First-principles data

HfSnO₄ (I4₁/a) was studied in r2SCAN, where its energy offset between the first and second valence bands equals 0.00 eV.
K₃Na₂SnAs₃ (Cmce) was studied in r2SCAN+rVV10, where its energy offset between the first and second valence bands equals 0.00 eV.
Within r2SCAN, AgNpTiO₆ (P3̄1c) is found to have an energy offset between the first and second valence bands of 0.00 eV.
C12H21N2NaS (P-1) was studied in r2SCAN+rVV10, where its energy offset between the first and second valence bands equals 0.08 eV.
Within r2SCAN+rVV10, CsIBr₄ (C2/c) is found to have an energy offset between the first and second valence bands of 0.09 eV.
RbAg3HfSe4 (P-43m) was studied in r2SCAN+rVV10, where its energy offset between the first and second valence bands equals 0.00 eV.
RbLiBr2 (Cmcm) was studied in r2SCAN+rVV10, where its energy offset between the first and second valence bands equals 0.11 eV.
Na₅AuSb₂ (R3̄m) was studied in r2SCAN+rVV10, where its energy offset between the first and second valence bands equals 0.00 eV.
IrCuCdH₆ (C2) was studied in r2SCAN, where its energy offset between the first and second valence bands equals 0.46 eV.
C₁₀H₁₂FNO₃ (P2₁) was studied in r2SCAN+rVV10, where its energy offset between the first and second valence bands equals 0.00 eV.
Rb₃Pb₂PaO₆ (P3̄m1) was studied in r2SCAN, where its energy offset between the first and second valence bands equals 0.21 eV.
Within r2SCAN, K₂LiAlP₂ (Ibam) is found to have an energy offset between the first and second valence bands of 0.46 eV.